Calculated properties

crystal & space group & case & functional & net spin moment [μB/atom] \\
\hline
CdCoC4N4Se4 & #82 & - & GGA-PBEsol & 0.21 \\
MoSn2S4Se2 & #12 & under biaxial strain of +2% in the (001) plane & r²SCAN+rVV10 & 0.22 \\
VSn3S8 & #156 & - & vdW-DF-cx & 0.09 \\
MnCuCoAl & #216 & - & HSE12s & 1.50 \\